Computed values

r2SCAN ΔSCF on r2SCAN+rVV10 geometries gives a C atom (in C8H24N4Ta; bonded to 3 H and N; C-N 1.46 Å; one of 2 alike) of reacted Ta(NMe2)5 (split into C8H24N4Ta (on Al and N) and C2H6N (on Al)) on bare AlN(10-10) surface (surface coverage 0.59 nm⁻²) (remark: not checked against measurements; other products may be lower) a core-level C 1s binding-energy shift (relative to C bonded to 3 H and N in gaseous Ta(NMe2)5) of 1.45 eV, an initial-state part of the C 1s shift (relative to C bonded to 3 H and N in gaseous Ta(NMe2)5) of 2.36 eV and a final-state (screening) part of the C 1s shift (relative to C bonded to 3 H and N in gaseous Ta(NMe2)5) of -0.91 eV.
HSE06 ΔSCF on r2SCAN geometries predicts that the C–Ti complex (CO–TiHf) in monoclinic hafnia (charge -2, on the O site with 4 Hf at 2.14 to 2.25 Å, atom: C with 1 Ti at 1.91 Å and 3 Hf at 2.17 to 2.21 Å, part of the defect) (remark: such values missed their lab check) has a core-level C 1s binding-energy shift (relative to interstitial C at charge +4) of -11.99 eV.
r2SCAN ΔSCF on r2SCAN+rVV10 geometries gives a C atom (in C3H8N; bonded to 3 H and N) of the adsorbed product of the step Hf(NEtMe)4 → Hf(NEtMe)3* + NEtMe* on pristine (-111) facet of m-ZrO₂ (surface coverage 0.75 nm⁻²) (remark: not checked against measurements; the product may have lower forms) a core-level C 1s binding-energy shift (relative to C bonded to 3 H and N in gaseous Hf(NEtMe)4, a mean over 4 such atoms) of -0.74 eV, an initial-state part of the C 1s shift (relative to C bonded to 3 H and N in gaseous Hf(NEtMe)4, a mean over 4 such atoms) of 0.41 eV and a final-state (screening) part of the C 1s shift (relative to C bonded to 3 H and N in gaseous Hf(NEtMe)4, a mean over 4 such atoms) of -1.15 eV.
RPBE ΔSCF on r2SCAN+rVV10 geometries gives a C atom (in C4H12N, which has no bond to the surface; bonded to 2 H and 2 C; one of 2 alike) of reacted BuNH2 (turned into C4H12N (with H from the slab, with no bond to the surface)) on O-terminated TiN(111) (1 ML of O on the sites of the next N layer, with H on one third of the O atoms) (surface coverage 1.08 nm⁻²) (remark: not checked against measurements; an idealized termination; other products may be lower; the hole is probably overscreened in this small cell; a charge-transfer final state, so the main line may lie higher) a core-level C 1s binding-energy shift (relative to C bonded to 2 H and 2 C in gaseous BuNH2, a mean over 2 such atoms, after adding the adsorbate-free surface's work function) of -0.62 eV.
PBEsol ΔSCF on r2SCAN geometries gives C on O's site next to Zr on Al's site in α-Al2O3 (R-3c) (charge +1, atom: C with 1 O at 1.71 Å, 3 Al at 1.97 to 2.03 Å and 1 Zr at 2.16 Å, part of the defect) (remark: such values missed their lab check; less sure, as charge may have moved towards the hole) a core-level C 1s binding-energy shift (relative to C on Al's site at charge +1) of -7.69 eV.
r2SCAN ΔSCF on r2SCAN+rVV10 geometries gives a C atom (in CH3In; bonded to 3 H and In) of reacted InMe3 (split into CH3In (on Pd) and 2 × CH3 (on Pd)) on bare Pd(111) (coverage 0.95 per nm²) (remark: not checked against measurements; other products may be lower; a charge-transfer final state, so the main line may lie higher) a core-level C 1s binding-energy shift (relative to C bonded to 3 H and In in gaseous InMe3, after adding the adsorbate-free surface's work function) of -0.50 eV and a final-state (screening) part of the C 1s shift (relative to C bonded to 3 H and In in gaseous InMe3, after adding the adsorbate-free surface's work function) of -2.13 eV.
r2SCAN ΔSCF on r2SCAN+rVV10 geometries predicts that a C atom (in C6H16NSi; bonded to 3 H and Si; one of 2 alike) of the adsorbed product of the step O-H* + SiMe3(NEt2) → O-SiMe2(NEt2)* + CH4 on amorphous SiO2 with 4.1 OH per nm² (coverage 0.69 per nm²) (remark: not checked against measurements; one small patch, and a learned potential made the glass; the surface is metastable, as it has a lower form; the product may have lower forms) has a core-level C 1s binding-energy shift (relative to C bonded to 3 H and Si in gaseous SiMe3(NEt2)) of 0.18 eV.
r2SCAN ΔSCF on r2SCAN+rVV10 geometries gives a C atom (in C6H18HfN3; bonded to 3 H and N; 2.4 Å above the adsorbate-free surface's top heavy atom) of the adsorbed product of the step Hf(NMe2)4 → Hf(NMe2)3* + NMe2* on bare (010) face of beta-Ga₂O₃ (surface coverage 0.73 nm⁻²) (remark: not checked against measurements; the surface is metastable, as it has a lower form; the product may have lower forms) a core-level C 1s binding-energy shift (relative to C bonded to 3 H and N in gaseous Hf(NMe2)4, a mean over 8 such atoms) of 0.29 eV, an initial-state part of the C 1s shift (relative to C bonded to 3 H and N in gaseous Hf(NMe2)4, a mean over 8 such atoms) of 1.31 eV and a final-state (screening) part of the C 1s shift (relative to C bonded to 3 H and N in gaseous Hf(NMe2)4, a mean over 8 such atoms) of -1.02 eV.
PBEsol ΔSCF on HSE06 geometries gives a C atom (bonded to 1 C at 1.56 Å and 3 Si at 1.92 to 1.95 Å; 1.7 Å from the defect's centre; 5.5 Å into the 4H-SiC from the interface) at a Si vacancy (charge +1; spin moment 1 μB; 6.8 Å into the 4H-SiC from the interface) in a stack of SiO2 on 4H-SiC(11-20) (remark: atoms' shifts narrowly missed their lab check; one small model of the interface; the mean of any spin-split line; atoms move off their sites) a core-level C 1s binding-energy shift (relative to the same atom without the defect) of 1.05 eV.
HSE06 ΔSCF on r2SCAN+rVV10 geometries predicts that a C atom (in CH3Ga; bonded to 3 H and Ga) of the adsorbed product of the step O-H* + O-GaMe2* → (O)2GaMe* + CH4 (earlier: GaMe3 binds at O-H and loses Me as CH4) on a-InGaZnO₄ with OH coverage of 6.9 nm⁻² (surface coverage 0.86 nm⁻²) (remark: not checked against measurements; one small patch, and a learned potential made the glass; the surface is metastable, as it has a lower form; the product may have lower forms) has a core-level C 1s binding-energy shift (relative to C bonded to 3 H and Ga in gaseous GaMe3) of -0.90 eV.
RPBE ΔSCF on r2SCAN+rVV10 geometries predicts that a C atom (bonded to 3 H and Si; one of 3 alike) of intact adsorbed SiMe3(OH) on bare CoSi2(111), ending in a Si-Co-Si trilayer (coverage 0.91 per nm²) (remark: not checked against measurements; the hole is probably overscreened in this small cell) has a core-level C 1s binding-energy shift (relative to C bonded to 3 H and Si in gaseous SiMe3(OH), after adding the adsorbate-free surface's work function) of -0.07 eV.
HSE06 ΔSCF on r2SCAN+rVV10 geometries gives a C atom (in CF2; bonded to 2 F, and to C and Si of the surface) of reacted CF2 (turned into C2H3F2 (with CH3 from the slab, on Si)) on fully CH₃-functionalized Si(111), one CH₃ per top-layer atom (surface coverage 0.87 nm⁻²) (remark: not checked against measurements; other products may be lower) a core-level C 1s binding-energy shift (relative to C bonded to 2 F in gaseous CF2) of -5.91 eV.
r2SCAN ΔSCF on r2SCAN+rVV10 geometries predicts that a C atom (bonded to 2 H, C and Zn) of intact adsorbed ZnEt2 on clean W(110) (surface coverage 0.88 nm⁻²) (remark: not checked against measurements; at best metastable, as a reacted form is lower) has a core-level C 1s binding-energy shift (relative to C bonded to 2 H, C and Zn in gaseous ZnEt2, after adding the adsorbate-free surface's work function) of -1.55 eV, an initial-state part of the C 1s shift (relative to C bonded to 2 H, C and Zn in gaseous ZnEt2, after adding the adsorbate-free surface's work function) of 0.88 eV and a final-state (screening) part of the C 1s shift (relative to C bonded to 2 H, C and Zn in gaseous ZnEt2, after adding the adsorbate-free surface's work function) of -2.43 eV.
r2SCAN ΔSCF on r2SCAN+rVV10 geometries predicts that a C atom (bonded to 3 H and Si; one of 3 alike) of intact adsorbed SiMe3(NMe2) on bare (0001) face of beta-Si₃N₄ (surface coverage 0.67 nm⁻²) (remark: not checked against measurements; the surface is metastable, as it has a lower form; at best metastable, as a reacted form is lower) has a core-level C 1s binding-energy shift (relative to C bonded to 3 H and Si in gaseous SiMe3(NMe2)) of 0.46 eV.
r2SCAN ΔSCF on r2SCAN+rVV10 geometries predicts that a C atom (in C14H17Ru; bonded to 2 H and C, and to 2 Ru of the surface) of the adsorbed product of the step Ru(EtCp)2 → C14H17Ru* + H* (Ru(EtCp)2 dissociates at a C-H bond of an ethyl's CH3) on Ru(0001) with one hcp-bound O atom per four top-layer Ru atoms (2×2 periodicity) (surface coverage 0.99 nm⁻²) (remark: not checked against measurements; the product may have lower forms) has a core-level C 1s binding-energy shift (relative to C bonded to H, 2 C and Ru in gaseous Ru(EtCp)2, the lower in binding energy of 2 such, after adding the adsorbate-free surface's work function) of -1.06 eV, an initial-state part of the C 1s shift (relative to C bonded to H, 2 C and Ru in gaseous Ru(EtCp)2, the lower in binding energy of 2 such, after adding the adsorbate-free surface's work function) of 1.39 eV and a final-state (screening) part of the C 1s shift (relative to C bonded to H, 2 C and Ru in gaseous Ru(EtCp)2, the lower in binding energy of 2 such, after adding the adsorbate-free surface's work function) of -2.45 eV.
PBEsol ΔSCF on r2SCAN+rVV10 geometries predicts that a C atom (bonded to O and Mo, and to O of the surface) of intact adsorbed Mo(CO)6 on bare hexagonal La2O3(0001) (coverage 0.83 per nm²) (remark: not checked against measurements; a bond of the surface opens; a little less sure, as it converged slowly) has a core-level C 1s binding-energy shift (relative to C bonded to O and Mo in gaseous hexacarbonylmolybdenum) of -2.07 eV.
HSE06 ΔSCF on r2SCAN+rVV10 geometries gives a C atom (bonded to 2 O, and to O of the surface) of intact adsorbed CO2 on hydroxylated wurtzite ZnO(0001) (5.6 bridging OH/nm²) (surface coverage 0.92 nm⁻²) (remark: not checked against measurements; the slab has an unscreened polarization field; a bond of the surface opens; less sure, as electrons probably drifted into a level that the hole pulls down) a core-level C 1s binding-energy shift (relative to C bonded to 2 O in gaseous CO2) of -5.48 eV.
r2SCAN ΔSCF predicts that the Al–C complex (Al_Si–Cᵢ) in 4H-silicon carbide (4H polytype, charge +1, on the Si site with 4 C at 1.89 to 1.90 Å and the C site with 4 Si at 1.89 Å, atom: C with 1 C at 1.25 Å, 1 Si at 1.81 Å and 1 Al at 2.04 Å, part of the defect) (remark: such values missed their lab check; less sure, as charge may have moved towards the hole) has a core-level C 1s binding-energy shift (relative to the mean over C's sites in the perfect crystal) of 1.88 eV and a final-state (screening) part of the C 1s shift (relative to the mean over C's sites in the perfect crystal) of -0.46 eV.
PBEsol ΔSCF on r2SCAN+rVV10 geometries gives a C atom (in C6H18HfN3; bonded to 3 H and N; C-N 1.47 Å; one of 5 alike) of reacted HfCp(NMe2)3 (split into C6H18HfN3 (on Si and Ti) and C5H5 (on Ti)) on pristine (001) facet of C54-type TiSi₂ (surface coverage 0.64 nm⁻²) (remark: not checked against measurements; the thin slab distorts; the surface is metastable, as it has a lower form; other products may be lower) a core-level C 1s binding-energy shift (relative to C bonded to 3 H and N in gaseous HfCp(NMe2)3, after adding the adsorbate-free surface's work function) of -1.42 eV.
r2SCAN ΔSCF on r2SCAN+rVV10 geometries gives a C atom (bonded to H and 2 C; one of 5 alike) of intact adsorbed aniline on Mo(110), with half a layer of O in threefold hollows (2×1) (coverage 0.89 per nm²) (remark: not checked against measurements) a core-level C 1s binding-energy shift (relative to C bonded to H and 2 C in gaseous aniline, a mean over 5 such atoms, after adding the adsorbate-free surface's work function) of -0.39 eV, an initial-state part of the C 1s shift (relative to C bonded to H and 2 C in gaseous aniline, a mean over 5 such atoms, after adding the adsorbate-free surface's work function) of 1.48 eV and a final-state (screening) part of the C 1s shift (relative to C bonded to H and 2 C in gaseous aniline, a mean over 5 such atoms, after adding the adsorbate-free surface's work function) of -1.87 eV.
RPBE ΔSCF on r2SCAN+rVV10 geometries gives a C atom (bonded to 3 H and N; C-N 1.45 Å) of intact adsorbed Sn(NMe2)4 on bare cubic TaN(100), distorted (coverage 0.65 per nm²) (remark: not checked against measurements; the thin slab distorts; the surface is metastable, as it has a lower form; the slab is probably too thin, so it may be 0.4 eV off; at best metastable, as a reacted form is lower; the hole is probably overscreened in this small cell; a charge-transfer final state, so the main line may lie higher) a core-level C 1s binding-energy shift (relative to C bonded to 3 H and N in gaseous Sn(NMe2)4, after adding the adsorbate-free surface's work function) of -1.18 eV.
r2SCAN ΔSCF on r2SCAN+rVV10 geometries predicts that a C atom (bonded to N and 3 C; one of 2 alike) of intact adsorbed SiH2(NHtBu)2 on bare MgO(100) (coverage 0.71 per nm²) (remark: not checked against measurements) has a core-level C 1s binding-energy shift (relative to C bonded to N and 3 C in gaseous SiH2(NHtBu)2) of -0.84 eV, an initial-state part of the C 1s shift (relative to C bonded to N and 3 C in gaseous SiH2(NHtBu)2) of 0.01 eV and a final-state (screening) part of the C 1s shift (relative to C bonded to N and 3 C in gaseous SiH2(NHtBu)2) of -0.85 eV.
RPBE ΔSCF on r2SCAN+rVV10 geometries predicts that a C atom (in C5H4N; bonded to H and 2 C; one of 3 alike) of reacted pyridine (split into C5H4N (on Ir and O) and H (on Ir)) on Ir(111) surface with a 1/4 ML (2×2) oxygen overlayer in fcc hollow sites (surface coverage 0.98 nm⁻²) (remark: not checked against measurements; other products may be lower) has a core-level C 1s binding-energy shift (relative to C bonded to H and 2 C in gaseous pyridine, a mean over 3 such atoms, after adding the adsorbate-free surface's work function) of -1.32 eV.
RPBE ΔSCF on r2SCAN+rVV10 geometries gives a C atom (bonded to 3 H and Si) of intact adsorbed SiMeCl3 on bare Rh(111) (coverage 1.01 per nm²) (remark: not checked against measurements; at best metastable, as a reacted form is lower) a core-level C 1s binding-energy shift (relative to C bonded to 3 H and Si in gaseous SiMeCl3, after adding the adsorbate-free surface's work function) of -1.27 eV.